First-principles data

Calculations on the neutral point defect V_Nb in CaB₂NbO₆ (R3̄) (supercell size: 40 atoms) with HSE06 hybrid DFT yield a DOS within ~0.4 eV of E_F of 0.248 states/eV per atom.
With HSE12s, we obtain for Zr6NO (P-31c) a DOS within ~0.4 eV of E_F of 0.472 states/eV per atom.
With HSE06 hybrid DFT, we obtain for Pd substituting for Pt (next to 2 Ga, 8 Pt and 2 Y) in YPt6Ga (P4/mmm) (1 in 24) a DOS within ~0.4 eV of E_F of 0.483 states/eV per atom.
Calculations on Mg₅In (C2/m) with HISS (remark: doubtful) yield a DOS within ~0.4 eV of E_F of 0.323 states/eV per atom.
With BEEF-vdW, we obtain for a neutral Ga interstitial in Ba2In5Ga3 (P-4m2) (30-atom cell) a DOS within ~0.4 eV of E_F of 0.353 states/eV per atom.
Calculations on the point defect Hf_V in VRu₂Zn (P4/mmm) (dopant: Hf, 25%) with r2SCAN meta-GGA yield a DOS within ~0.4 eV of E_F of 0.723 states/eV per atom.
With vdW-DF2, we obtain for the point defect N_O (site 2 of 5) in Y₃WO₇ (C222₁) (1 out of 28) a DOS within ~0.4 eV of E_F of 0.268 states/eV per atom.
Calculations on CuGaAl (P4/nmm) with DFT-LDA yield a DOS within ~0.4 eV of E_F of 0.281 states/eV per atom.
With r2SCAN meta-GGA, we obtain for the point defect Cd_Al in AuCu₂AlS₄ (I4̄2m) (1 out of 4) a DOS within ~0.4 eV of E_F of 0.613 states/eV per atom.
Calculations on the neutral point defect Fe_Hf (next to 7 Co and 1 Fe) in Hf₃FeCo₂ (P3̄m1) (supercell size: 36 atoms) with r2SCAN meta-GGA yield a DOS within ~0.4 eV of E_F of 0.438 states/eV per atom, a spin polarisation in the vicinity of the Fermi level of 43.83 %, a net spin magnetization integrated over the cell of 16.65 μ_B and a largest atomic spin magnetic moment of 3.301 μ_B.
With DFT (PBEsol), we obtain for the point defect Al_Co (site 3 of 4) in FeCo₇ (P6̄m2) (dopant: Al, 14.3%) a DOS within ~0.4 eV of E_F of 1.185 states/eV per atom, a spin polarisation in the vicinity of the Fermi level of -30.22 %, a net spin magnetization integrated over the cell of 10.68 μ_B and a largest atomic spin magnetic moment of 2.314 μ_B.
Calculations on the neutral point defect V_Rh in Mg₄RhGa (I4/mcm) (supercell size: 24 atoms) with mBEEF yield a DOS within ~0.4 eV of E_F of 0.381 states/eV per atom.
Calculations on a neutral Sr vacancy in SrPdAg4 (F-43m) (24-atom cell) with HSE06 hybrid DFT yield a DOS within ~0.4 eV of E_F of 0.231 states/eV per atom.
Calculations on the neutral point defect Sr_In (5-fold site) in Sr₃In₇Ga₄ (P1̄) (supercell size: 28 atoms) with r2SCAN meta-GGA yield a DOS within ~0.4 eV of E_F of 0.343 states/eV per atom.
With r2SCAN meta-GGA, we obtain for Pb substituting for Ge in MnGaGe (P4/nmm) (1 in 8) a DOS within ~0.4 eV of E_F of 0.448 states/eV per atom, a spin polarisation in the vicinity of the Fermi level of -24.74 %, a net spin magnetization integrated over the cell of 25.91 μ_B and a largest atomic spin magnetic moment of 3.374 μ_B.
With r2SCAN meta-GGA, we obtain for the neutral point defect V_Ga in YRu₂Ga₂C (P4/mmm) (supercell size: 24 atoms) a DOS within ~0.4 eV of E_F of 0.388 states/eV per atom.
Calculations on the neutral point defect Se_Te in Y₂TeSe (P4mm) (supercell size: 32 atoms) with HSE06 hybrid DFT yield a DOS within ~0.4 eV of E_F of 0.431 states/eV per atom.
Calculations on Ru17PtRh6 (C2) with DFT (PBEsol) yield a DOS within ~0.4 eV of E_F of 0.941 states/eV per atom.
Calculations on a neutral Mg-on-Sn antisite in Mg2YSnN (P4/mmm) (30-atom cell) with DFT (PBEsol) yield a DOS within ~0.4 eV of E_F of 0.175 states/eV per atom.
With r2SCAN meta-GGA, we obtain for the point defect Mo_Si in L12 trinickel silicide (1 out of 8) a DOS within ~0.4 eV of E_F of 0.584 states/eV per atom.
Calculations on the neutral point defect V_Al (site 1 of 6) in TiNbW₂Al₁₂ (Pmmm) (supercell size: 32 atoms) with HSE06 hybrid DFT yield a DOS within ~0.4 eV of E_F of 0.170 states/eV per atom.
With r2SCAN+rVV10, we obtain for the neutral point defect Ge_Ni in CoNiZnGe (F4̄3m) (supercell size: 32 atoms) a DOS within ~0.4 eV of E_F of 0.381 states/eV per atom, a spin polarisation in the vicinity of the Fermi level of -26.76 %, a net spin magnetization integrated over the cell of 11.74 μ_B and a largest atomic spin magnetic moment of 1.327 μ_B.
Calculations on Hf6C (P-31m) with DFT (PBEsol) (remark: doubtful: the average over energy may be far from the value at the Fermi level itself, and can even change the other way) yield a DOS within ~0.4 eV of E_F of 0.817 states/eV per atom.
Calculations on the neutral point defect Ta_Ir in Ta₂NbIr (P4₂/mmc) (supercell size: 32 atoms) with HSE06 hybrid DFT yield a DOS within ~0.4 eV of E_F of 0.443 states/eV per atom.
Calculations on the neutral point defect V_Al (next to 5 Al, 4 Cu and 2 Ir) in Ir₂Cu₃Al₅ (C2/m) (supercell size: 30 atoms) with DFT (PBEsol) yield a DOS within ~0.4 eV of E_F of 0.345 states/eV per atom.
With HISS, we obtain for the point defect O_N (site 2 of 6) in HfZrTi₄N₆ (P3m1) (1 out of 24) a DOS within ~0.4 eV of E_F of 0.293 states/eV per atom.
Calculations on La4PtSeTeS (Imma) with HSE06 hybrid DFT yield a DOS within ~0.4 eV of E_F of 0.536 states/eV per atom.
With DFT (PBEsol), we obtain for PtAu₂Sn₃ (R3̄c) a DOS within ~0.4 eV of E_F of 0.381 states/eV per atom.
Calculations on the neutral point defect Zn_La in La₂Zn₃GaGe₄ (P4̄m2) (supercell size: 30 atoms) with HSE03 yield a DOS within ~0.4 eV of E_F of 0.247 states/eV per atom.
Calculations on V14MoIr (P4/mmm) with DFT (PBEsol) yield a DOS within ~0.4 eV of E_F of 1.292 states/eV per atom.
Calculations on a neutral Pt interstitial in Sr2RuPt3Ge4 (P-4m2) (30-atom cell) with rev-vdW-DF2 yield a DOS within ~0.4 eV of E_F of 0.402 states/eV per atom.
Calculations on the point defect S_Te (3-fold site) in hexagonal Sb₂Te (1 out of 12) with v2-sregTM (remark: doubtful) yield a DOS within ~0.4 eV of E_F of 0.161 states/eV per atom.